Simulation summary

formula  space group  system  theory  remark  result
InS  Pnnm  -1.5% uniaxial strain along [100]  r2SCAN  -  hole eff. mass (directional harmonic avg.) 0.513 m0; E<sub>strain</sub> 0.273 meV per atom; uniaxial normal stress (compression negative) -0.189 GPa
PbSnSb<sub>2</sub>O<sub>8</sub>  C2/m, no. 12  -  r2SCAN  -  hole eff. mass (directional harmonic avg.) 1.102 m0
BiSF  P6<sub>3</sub>mc, no. 186  -  TASK  -  hole eff. mass (directional harmonic avg.) 0.753 m0
Rb<sub>3</sub>KCu<sub>2</sub>P<sub>2</sub>  Pm, no. 6  -  PBEsol  doubtful  hole eff. mass (directional harmonic avg.) 1.809 m0